Simulation summary

Si2N2O (amorphous), reaction Si-N + NH3 → Si-NH2 + H-N of one molecule with one Si-N bond, at one 1.75 Å bond picked as typical, with the attacked Si bonded to 4 N, and the leaving N to 3 Si at angles of 90° and 151° to the bond; PBE0-D3(BJ) on r²SCAN+rVV10 geometries (remark: a learned potential made the glass); calculated gamma-point energy gap of the simulation cell before exposure to the molecule: 4.96 eV; calculated Γ-point band gap of the supercell in the pre-reaction complex: 5.04 eV; calculated supercell band gap at Γ in the product state: 5.06 eV
Al replacing a host Hf atom at the head-to-tail 90° domain wall lying in the (011) plane of orthorhombic HfO2 (Pca2_1, No. 29), a twin that exchanges b and c, by the operation (a,c,b), charge -1, defect at (0, 0, 0) of the non-polar parent's cell, one defect per 74 Å² of wall, wall moving with oxygen staying in its cation tetrahedron; HSE06 on r²SCAN+rVV10 geometries (remark: not checked against measurements); barrier to domain-wall motion in the defect-free reference, same wall area: 0.060 eV
amorphous InGaZnO4 (cooled at 270 K/ps), O atom (bonded to 2 In, 1 Ga and 1 Zn; 2.53 Å from the defect) at an O vacancy holding two H (charge +2; as one H on metal and a hydroxyl; the missing O was bonded to 2 In and 2 Ga; nearest metals Ga at 1.8 Å, In at 2.0 Å, Ga at 2.4 Å, In at 2.6 Å and In at 3.7 Å); HSE06 on r²SCAN geometries (remark: such values missed their lab check; a learned potential made the glass); ¹⁷O C_Q: 4.55 MHz
amorphous Ga-Zn oxide (Ga:Zn = 1:5), H atom (neighbours Zn at 1.77 Å (which has 4 O), Zn at 1.83 Å (3 O); nearest O at 2.49 and 2.50 Å) with the most spin in its sphere at interstitial H (charge 0; as H on metal; nearest metals Zn at 1.8 Å, Zn at 1.8 Å, Zn at 2.6 Å, Zn at 2.7 Å and Zn at 3.1 Å); LAK on r²SCAN geometries (remark: a learned potential made the glass; the structure isn't a minimum in HSE06; this form is never the stable one in HSE06); isotropic part of the ¹H hyperfine tensor: 605 MHz; A_min(¹H) (hyperfine principal value of smallest magnitude): 603 MHz; second-strongest principal hyperfine coupling to the hydrogen-1 nucleus: 605 MHz; largest-magnitude eigenvalue of the ¹H hyperfine matrix: 607 MHz